DFT results

Within ωB97X-D3(BJ), the transition state of the gas-phase silylation IrH(CO)4 + Si2H6 → Ir(SiH3)(CO)4 + SiH4 (singlet path) is found to have an interatomic distance R(Ir-H) of the cleaving bond of 1.68 angstrom, an Ir-H Mayer bond order (breaking bond) of 0.48, a breaking Si–Si bond length of 2.55 angstrom, a Mayer bond order of the breaking Si-Si bond of 0.70, a d(Ir–Si) of the forming bond of 2.51 angstrom and a Mayer bond order of the forming Ir-Si bond of 0.50. Within ωB97X-D3(BJ), gaseous IrH (name: iridium monohydride) is found to have an Ir–H interatomic distance of 1.555 angstrom. gaseous IrH(CO)2⁻ (doublet, anion of: dicarbonylhydridoiridium) was studied in ωB97X-D3(BJ), where its Ir–H interatomic distance equals 1.698 angstrom, its shortest central atom–ligand distance d(Ir–C) equals 1.819 angstrom, its max. central atom-ligand distance d(Ir-C) equals 1.874 angstrom, its ∠C–Ir–C equals 100 degrees, its C-Ir-H bond angle (min.) equals 96 degrees and its widest angle at iridium between Ir–C and Ir–H bonds equals 164 degrees. gaseous IrH(CO)3 (name: tricarbonylhydridoiridium) was studied in ωB97X-D3(BJ), where its Ir–H interatomic distance equals 1.648 angstrom, its Ir(center)–C(ligand) distance equals 1.931 angstrom, its min ∠C-Ir-C equals 97 degrees, its widest C–Ir–C angle equals 167 degrees, its C-Ir-H bond angle (min.) equals 83 degrees and its widest angle at iridium between Ir–C and Ir–H bonds equals 180 degrees. Within ωB97X-D3(BJ), the gas-phase ligand exchange Ir(acac)(CO)2 + BH3 → IrH(CO)2 + BH2OC(CH3)(CHC(CH3)(O)) (acac: acetylacetonate) is found to have an interatomic distance R(Ir-H) of the newly created bond in the first product of 1.54 angstrom, an Ir–H Mayer bond order in the first product (new bond) of 0.97, a net atomic charge of Ir in the first product by Hirshfeld partitioning of -0.01 e, a length of the newly formed B–O bond in the second product of 1.53 angstrom, a Mayer bond order of the second product's new boron–oxygen bond of 1.58 and a Hirshfeld charge of the boron atom in the second product of 0.06 e. Within ωB97X-D3(BJ), the transition structure for gas-phase silyl-group transfer between IrH(CO)4 and SiH4 to form Ir(SiH3)(CO)4 and H2 (along the singlet reaction coordinate) is found to have an interatomic distance R(Ir-H) of the cleaving bond of 1.73 angstrom, an Ir-H Mayer bond order (breaking bond) of 0.48, an interatomic distance R(H-Si) of the cleaving bond of 1.67 angstrom, a H-Si Mayer bond order (breaking bond) of 0.59, a d(Ir–Si) of the forming bond of 2.59 angstrom and a Mayer bond order of the forming Ir-Si bond of 0.50. Within ωB97X-D3(BJ), gaseous IrH(CO)3⁻ (doublet, anion of: tricarbonylhydridoiridium) is found to have an Ir–H interatomic distance of 1.662 angstrom, a shortest central atom–ligand distance d(Ir–C) of 1.894 angstrom, a max. central atom-ligand distance d(Ir-C) of 1.901 angstrom, a min ∠C-Ir-C of 97 degrees, a widest C–Ir–C angle of 167 degrees and a C-Ir-H bond angle (min.) of 83 degrees. gaseous IrHF3⁻ (triplet, anion of: trifluorohydridoiridium) was studied in ωB97X-D3(BJ), where its Ir–H interatomic distance equals 1.605 angstrom, its shortest central atom–ligand distance d(Ir–F) equals 1.875 angstrom, its max. central atom-ligand distance d(Ir-F) equals 2.024 angstrom, its min ∠F-Ir-F equals 91 degrees, its widest F–Ir–F angle equals 178 degrees and its F-Ir-H bond angle (min.) equals 89 degrees. the gas-phase ligand exchange Ir(CH2CHCHCH2)Cp + AlH3 → IrH(CH2CHCHCH2) + AlH2Cp was studied in ωB97X-D3(BJ), where its interatomic distance R(Ir-H) of the newly created bond in the first product equals 1.64 angstrom, its Ir–H Mayer bond order in the first product (new bond) equals 0.93, its net atomic charge of Ir in the first product by Hirshfeld partitioning equals 0.12 e, its length of the newly formed Al–C bond in the second product equals 2.23 angstrom, its Mayer bond order of the second product's new aluminum–carbon bond equals 1.88 and its Hirshfeld charge of the aluminum atom in the second product equals 0.40 e. Within ωB97X-D3(BJ), the transition state of the gas-phase abstraction IrH(CO)4 + OH → Ir(CO)4 + H2O (doublet path) is found to have an interatomic distance R(Ir-H) of the cleaving bond of 1.63 angstrom, an Ir-H Mayer bond order (breaking bond) of 0.69, a d(O–H) of the forming bond of 1.96 angstrom and a Mayer bond order of the forming O-H bond of 0.05.